Computed values

* monoclinic TeSe<sub>2</sub> [#12], -1.5% biaxial strain parallel to (100): PBEsol+D3(BJ) calculated minimum direct band gap 0.786 eV
* monoclinic RuPSe [#14], +2.25% biaxial strain parallel to (001): HSE06 calculated minimum direct band gap 1.527 eV, E(ε) − E(0) 20.58 meV/atom, average of the two in-plane principal stresses (tension taken as positive) 8.753 GPa
* trigonal ordered InP<sub>0.5</sub>As<sub>0.5</sub> [#156], +2.4% biaxial strain parallel to (0001): HSEsol calculated minimum direct band gap 0.594 eV
* SrSnS3 [Pnma]: HISS calculated minimum direct band gap 1.732 eV
* orthorhombic CrSi<sub>2</sub> [#70], biaxially strained by +3% in the (001) plane, cell otherwise fixed: HSE06 calculated minimum direct band gap 0.976 eV, E(ε) − E(0) 29.82 meV/atom, average of the two in-plane principal stresses (tension taken as positive) 12.79 GPa [experimental value: unstrained CrSi2 (P6222): smallest direct gap 0.67 eV (optical absorption)]
* cubic K<sub>3</sub>NbS<sub>4</sub> [#217], in the Tl<sub>3</sub>NbS<sub>4</sub> lattice: HSE06 calculated minimum direct band gap 3.139 eV
* tetragonal Ba<sub>2</sub>ZrPbO<sub>6</sub> [#87]: PBEsol calculated minimum direct band gap 2.189 eV
* monoclinic Sc<sub>2</sub>GeTe<sub>4</sub> [#12]: HSE06 calculated minimum direct band gap 1.168 eV